{"formula": "AsCa₂I₂Mg₂P", "sg": "P2/m, monoclinic", "xc": "r2SCAN meta-GGA", "bulk modulus [GPa]": 36}
{"formula": "CGe₃", "sg": "Imm2, orthorhombic", "xc": "GFN1-xTB (tight binding)", "bulk modulus [GPa]": 98}
{"formula": "InN₂Sc", "sg": "Pmm2, orthorhombic", "xc": "PET-OMat-S (machine-learned potential)", "bulk modulus [GPa]": 177}
{"formula": "InIrO₄", "sg": "I4₁md, tetragonal", "xc": "SevenNet-l3i5 (machine-learned potential)", "bulk modulus [GPa]": 190}
{"formula": "Mo₂NbV", "sg": "Fm-3m, cubic", "xc": "DFT-LDA", "bulk modulus [GPa]": 245}
{"formula": "Be₂Cd₆Se₅Te₃", "sg": "P3m1, trigonal", "xc": "GGA-PBEsol", "bulk modulus [GPa]": 50}
{"formula": "BaFeP₂Rh", "sg": "I-4m2, tetragonal", "xc": "PET-OMat-S (machine-learned potential)", "bulk modulus [GPa]": 78}
{"formula": "Au₂InNi", "sg": "I4/mmm, tetragonal", "xc": "GGA-PBEsol", "bulk modulus [GPa]": 154}